Crystal	Space group	System	Functional	Unit cell dimension a [Å]	Lattice parameter c [Å]	D_calc [g/cm^3]	Average nearest-neighbor distance ⟨d_NN⟩ [Å]	Minimum distance from Ga to its nearest neighbors [Å]	Distance from Ga to its farthest first-shell neighbor [Å]
Ga5Al5C6As2	No. 156	(0001) in-plane biaxial strain of -0.5%	PBEsol	3.470	24.22	4.637	2.072	1.985	2.399